## θ-Al2O3 (C2/m), F migration by the vacancy mechanism, path: the lowest for long-range travel along one line, on O's site, paired with a vacancy of O, charge +3
r2SCAN meta-GGA results
remark: the pair may not be bound; a rival form or path lies close; not checked against measurements
migration volume ΔV_m = ∂E_m/∂P: 1.6 Å³
dE_m/dε for in-plane biaxial strain, (001) plane (ε > 0 in tension): -18 meV/%
dE_m/dε (uniaxial stress ∥ [100], tensile ε > 0): 106 meV/%

## beta-Ga2O3 (C2/m), Ni_i migration, path: the lowest for long-range travel along one line, charge +2
HSE06 hybrid DFT results
remark: a rival form or path lies close; not checked against measurements
migration volume ΔV_m = ∂E_m/∂P: -4.2 Å³